Calculated properties

r2SCANh predicts that lithium aluminum disulfide (P41212, tetragonal) has a theoretical band gap of 4.92 eV. r2SCAN+rVV10 gives Cs2Na2HfTe4 (C222, orthorhombic) a calculated density of 4.35 g/cc, an energy relative to the most stable decomposition products of 23 meV/atom and a cohesive energy (E_coh) of 3.44 eV per atom. r2SCAN+rVV10 predicts that ordered Hg0.8Cd0.2O (Ama2, orthorhombic) has a modulus of rigidity (G) of 15 GPa and an elastic modulus of 41 GPa. HSE06 gives SrYbO2 (R-3m, rhombohedral) a theoretical band gap of 0.76 eV. r²SCAN predicts that BaIr4Ge4 (I4/m, tetragonal) has a magnetic moment per atom of 0.00 Bohr magnetons per atom. r²SCAN gives Y3Fe2AlSi2 (Cmcm) a formation energy per atom of -0.48 eV per atom. PBE gives Ba2AlS3Cl (P21/m) an average volume per atom of 30.9 Å³ per atom. PBEsol+DMFT at 600 K predicts that TmCrTeO6 (P-31c, trigonal) (remark: 4f levels left out) has a proportion of states on the magnetic ions at that gap's poorer edge of 54 %. PBE predicts that MnFe2IrPt2 (P4/mmm, tetragonal) has a formation energy per atom of -0.26 eV per atom. HSE06 gives pyrite titanium dioxide a theoretical band gap of 2.90 eV. Experimentally, TiO2 (phase not stated) has a band gap of 3.1 eV (approximate). r²SCAN gives Gd3Rh2IrSn3 (P-62m, hexagonal) a theoretical band gap of 0.00 eV. PBE gives TbBS3 (Pna21, orthorhombic) a formation energy per atom of -1.23 eV per atom.